[r²SCAN with HSE06 band edges] cubic magnesia in Fm-3m, manganese interstitial, optimal growth conditions for doping, Mn at 0 eV on a chemical-potential scale where the pure element is 0 (remark: a lower state may be missing; an unsure finite-size correction; not checked against measurements): E_form at the VBM (q = +3) = -0.34 eV
[r²SCAN with HSE06 band edges] baddeleyite (zirconium oxide), carbon interstitial, optimal growth conditions for doping, C at 0 eV on a chemical-potential scale where the pure element is 0 (remark: a lower state may be missing; an unsure finite-size correction; not checked against measurements): E_form at the VBM (q = +4) = -5.93 eV
[HSE] α-quartz germanium oxide, carbon interstitial, using elemental reference phases for the atomic chemical potentials (remark: a lower state may be missing; not converged with the cell's size; not checked against measurements): E_form at the VBM (q = +4) = -6.72 eV
[r²SCAN+rVV10 with HSE06 band edges] α-SnO in P4/nmm, interstitial Pd, in the growth that favours it most, with chemical potentials relative to the elements of -1.1 eV for Pd (remark: an unsure finite-size correction; a lower state may be missing; the defect may not keep this charge in a larger cell; not checked against measurements): E_form at the VBM (q = +1) = 2.71 eV
[r²SCAN with HSE06 band edges] HfZrO4 in P21, W on Zr's site, an ordered alloy, in the growth that favours it most, with chemical potentials relative to the elements of 0 eV for W and -4.94 eV for Zr (remark: not checked against measurements): E_form at the VBM (q = -4) = 20.76 eV, midgap formation energy = 0.23 eV
[HSE] baddeleyite-type hafnium dioxide, arsenic replacing oxygen, at the 4e position with 3 Hf and 1 O nearest neighbours, average bond length 2.19 Å, with elemental reservoirs (remark: an unsure finite-size correction; not checked against measurements): E_form at the VBM (q = +5) = -3.62 eV
[r²SCAN with HSE06 band edges] 4H-silicon carbide in P63mc, erbium replacing carbon, Wyckoff 2a, coordination shell 4 × Si, mean distance 1.89 Å, μ − μ(element) = 0 eV for Er and 0 eV for C (remark: not converged with the cell's size; the guest's 4f shell is frozen; not checked against measurements): E_form at the VBM (q = +2) = 5.98 eV, E_form at the VBM (q = +1) = 8.06 eV, E_form at the VBM (q = 0) = 10.71 eV, E_form at the VBM (q = -1) = 13.29 eV, midgap formation energy = 9.12 eV
[r²SCAN with HSE06 band edges] rutile TiO2 in P42/mnm, interstitial P, in the growth that favours it most, with chemical potentials relative to the elements of 0 eV for P (remark: a lower state may be missing; an unsure finite-size correction; not checked against measurements): E_form at the VBM (q = +5) = -13.38 eV, midgap formation energy = -4.94 eV
[r²SCAN+rVV10 with HSE06 band edges] h-BN in P63/mmc, Zn on B's site, in the growth that favours it most, with chemical potentials relative to the elements of 0 eV for Zn and -1.77 eV for B (remark: not converged with the cell's size; an unsure finite-size correction; not checked against measurements): E_form at the VBM (q = -3) = 18.67 eV
[r²SCAN+rVV10 with HSE06 band edges + a hydrogenic model with r²SCAN's band mass] greenockite (cadmium(II) sulfide), yttrium replacing cadmium, under the most favourable growth conditions for the dopant, Δμ_Y = -3.72 eV and Δμ_Cd = 0 eV relative to the elemental phases (remark: not checked against measurements): E_form at the VBM (q = 0) = 1.37 eV
[r²SCAN with HSE06 band edges] rhombohedral lanthanum aluminum oxide, silicon replacing aluminum, under the most favourable growth conditions for the dopant, Δμ_Si = 0 eV and Δμ_Al = -1.27 eV relative to the elemental phases (remark: not checked against measurements): E_form at the VBM (q = +1) = -3.08 eV, midgap formation energy = -0.42 eV
[r²SCAN with HSE06 band edges] zinc-blende GaAs in F-43m, Pt on Ga's site, in the growth that favours it most, with chemical potentials relative to the elements of -0.94 eV for Pt and -0.48 eV for Ga (remark: not checked against measurements): E_form at the VBM (q = 0) = 2.35 eV, E_form at the VBM (q = -1) = 3.11 eV, E_form at the VBM (q = -2) = 4.29 eV, midgap formation energy = 2.35 eV
[r²SCAN with HSE06 band edges] ferroelectric LiTaO3 in R3c, interstitial Ti, in the growth that favours it most, with chemical potentials relative to the elements of -1.33 eV for Ti (remark: a lower state may be missing; not checked against measurements): E_form at the VBM (q = +2) = -6.79 eV
[r²SCAN with HSE06 band edges] zincblende Ge0.5Si0.5, palladium interstitial, optimal growth conditions for doping, Pd at -1.02 eV on a chemical-potential scale where the pure element is 0 (remark: a lower state may be missing; not checked against measurements): E_form at the VBM (q = 0) = 1.98 eV, midgap formation energy = 1.98 eV
[r²SCAN with HSE06 band edges + a polaron self-interaction correction] monoclinic ordered In0.125Al0.875N in Cm, erbium replacing indium, ordered alloy, μ(Er) = 0 eV, μ(In) = 0 eV, with μ = 0 for each pure element (remark: the guest's 4f shell is frozen; not checked against measurements): E_form at the VBM (q = +1) = -2.77 eV
[r²SCAN with HSE06 band edges] beta-Si3N4 in P63/m, Cr on Si's site, in the growth that favours it most, with chemical potentials relative to the elements of -0.72 eV for Cr and -1.6 eV for Si (remark: not checked against measurements): E_form at the VBM (q = +2) = 1.03 eV, E_form at the VBM (q = +1) = 0.91 eV, E_form at the VBM (q = 0) = 1.96 eV, E_form at the VBM (q = -1) = 4.94 eV, E_form at the VBM (q = -2) = 9.41 eV, midgap formation energy = 1.96 eV